compound  symmetry  functional  remark  E_form [eV per atom]
trigonal Rh5Mn  P-3m1  HSE06 hybrid DFT  doubtful  -0.07